Q: What does GGA-PBEsol give for molybdenum arsenide (MoAs) in P-6m2, #187 (under uniaxial strain of -1% in the [0001] direction)?
A: The volume per atom is 15.8 A^3/atom.

Task: estimate the MACE-MPA-0 (machine-learned potential) result for Hf2SnN MAX phase in P63/mmc.
Answer: c<sub>44</sub> 90.34 GPa, Poisson's ratio from the Hill-averaged bulk and shear moduli 0.305, polycrystalline longitudinal sound velocity 4.522 km s⁻¹, transverse elastic wave velocity in the polycrystal 2.395 km s⁻¹ and Debye temperature from elastic wave velocities 311.3 K

Q: What does r²SCAN give for rubidium platinum selenide (RbPt<sub>2</sub>Se<sub>3</sub>) in R-3m, #166?
A: The ρ is 7.264 g cm⁻³, the ⟨d<sub>NN</sub>⟩ is 2.633 Å, the length of lattice vector a is 7.431 Å, the c is 20.44 Å and the average distance from the Rb site to its 19 nearest neighbors is 4.012 Å.

Task: estimate the SevenNet-0+D3(BJ) (machine-learned potential) result for SrTlO<sub>6</sub>I in P312, #149.
Answer: E<sub>f</sub> -1.28 eV per atom

Task: estimate the r²SCAN result for Mo3Ru2Cu in P4/mmm.
Answer: (ρλ)_c 13.77 10⁻¹⁶ Ω m²

Task: estimate the GGA-PBEsol result for indium aluminum arsenide (InAl<sub>3</sub>As<sub>4</sub>) in P3m1, #156.
Answer: volume per atom 24.1 A^3/atom

Task: estimate the GGA-PBEsol result for RhCu intermetallic in P4/nmm, #129.
Answer: volume per atom 12.5 A^3/atom

Q: What does DFT-LDA give for HSbS<sub>2</sub> in C2/m, #12?
A: The volume per atom is 19.4 A^3/atom.

Q: What does HSE give for hafnium nitride (Hf<sub>3</sub>N<sub>4</sub>) in R-3m, #166?
A: The E<sub>f</sub> is -1.65 eV per atom.

Task: estimate the HSE06+BSE result for zinc-blende ZnS in F-43m, #216 (under uniaxial strain of -2% in the [001] direction).
Answer: n(589 nm) with excitonic effects 2.646
Measurements on unstrained ZnS (zincblende, F-43m) find a refractive index of 2.26 (at 3000 nm).

Q: What does PET-OMAD-S (machine-learned potential) give for IrRu<sub>3</sub> intermetallic in Pmmm, #47?
A: The E<sub>f</sub> is 0.05 eV per atom.

Task: estimate the GGA-PBEsol result for potassium silver antimonide (K<sub>3</sub>Ag<sub>3</sub>Sb<sub>2</sub>) in R-3m, #166 (remark: doubtful).
Answer: ε<sub>∞</sub> (isotropic average) 9.405, mean κ<sub>lat</sub> (T = 300 K) 0.550 W/(m·K), κ<sub>L</sub> (⊥ c, 300 K) 0.601 W/(m·K), phonon thermal conductivity along the c-axis at room temperature 0.447 W/(m·K), directionally averaged lattice thermal conductivity at room temperature without isotope scattering 0.551 W/(m·K) and zero-frequency electronic refractive index (directional average) 3.067

Q: What does HSE give for iron tin germanide (Fe<sub>2</sub>SnGe) in Immm, #71 (remark: doubtful: it relaxed to a cell whose proportions differ from the given one's by over 8%)?
A: The volume per atom is 13.1 A^3/atom.

Task: estimate the r²SCAN result for magnesium zinc oxide (Mg<sub>6</sub>ZnO<sub>7</sub>) in I4/mmm, #139.
Answer: volume per atom 9.3 A^3/atom

Q: What does PET-MAD-S 1.6 (machine-learned potential) give for BaMg<sub>6</sub>Al<sub>2</sub> intermetallic in P4/mmm, #123 (remark: without LO-TO splitting)?
A: The ω<sub>max</sub>(Γ) is 274 cm^-1.

Q: What does HSE give for indium gallium aluminum nitride (InGa<sub>2</sub>Al<sub>2</sub>N<sub>5</sub>) in R3m, #160?
A: The electron effective mass m* is 0.24 m_e.

Q: What does GAM give for calcium lanthanum tantalum oxide (Ca<sub>2</sub>LaTaO<sub>6</sub>) in R-3, #148 (keeping the Sr<sub>2</sub>LaTaO<sub>6</sub> lattice)?
A: The low-frequency dielectric constant is 87.5.
Experiment gives unstrained Ca(La0.5Ta0.5)O3 (alloy, perovskite, P21/c) a static permittivity of 23 (ceramic, microwave frequency).

Q: What does r²SCAN give for scandium palladium gallium silicide (Sc<sub>3</sub>Pd<sub>2</sub>Ga<sub>3</sub>Si) in P-62m, #189 (keeping the Sc<sub>3</sub>Pd<sub>2</sub>Al<sub>3</sub>Si lattice) (remark: doubtful)?
A: The density of states N(E) averaged over approximately E<sub>F</sub> ± 0.2 eV is 0.321 states/eV per atom.

Task: estimate the HSE result for Mg2Zn4S3Te3 in P3m1 (on the lattice of Cd2Zn4S3Te3).
Answer: calculated direct band gap 1.343 eV

Q: What does HSE give for Li6InSn in P-6m2?
A: The density of states N(E) averaged over approximately E<sub>F</sub> ± 0.2 eV is 0.347 states/eV per atom.

Q: What does r²SCAN give for chalcopyrite BeSiN2 in I-42d (+1% biaxial strain in the (110) plane)?
A: The strain along the (110) plane normal is -0.351 %.

Task: estimate the r²SCAN result for Ra2YMoO6 in Fm-3m (-0.75% biaxial strain in the (001) plane).
Answer: density of states N(E) averaged over approximately E<sub>F</sub> ± 0.2 eV 0.386 states/eV per atom, ΔE vs. the undeformed cell 1.695 meV per atom and average in-plane normal stress (+ tensile, − compressive) -2.443 GPa

Q: What does GGA-PBEsol give for NiIn2 in I4/mcm?
A: The volume per atom is 18.1 A^3/atom.

Task: estimate the GGA-PBEsol result for strontium calcium oxide (SrCa<sub>2</sub>O<sub>3</sub>) in P-3m1, #164.
Answer: c<sub>13</sub> 62.00 GPa, c<sub>33</sub> 200.1 GPa, c<sub>44</sub> 74.93 GPa, Poisson's ratio from the Hill-averaged bulk and shear moduli 0.229, polycrystalline longitudinal sound velocity 7.032 km s⁻¹ and transverse elastic wave velocity in the polycrystal 4.171 km s⁻¹